Calculated properties

When Fe$_{4}$C$_{2}$AsSe in No. 187 is calculated with r²SCAN, the DOS within ~0.2 eV of E$_{F}$ is 0.559 states/eV per atom, the spin polarisation in the vicinity of the Fermi level is -33.76 % and the maximum site-projected spin moment is 2.456 μB.